Calculated properties

* gas-phase reaction Hf(CH3O)3Cp + HOSiH2OSiH2OH → Hf(OSiH2OSiH2OH)(CH3O)2Cp + CH3OH, path: direct proton transfer from the second OH; second reactant: a molecular model of a pair of neighbouring silanols; surface modeled: silica: r2SCAN-D4//ωB97X-D3(BJ) (remark: not checked against measurements; the saddle lies below the separated products) enthalpy barrier at 298 K with respect to the free reactants on the singlet potential energy surface -65.0 kJ mol⁻¹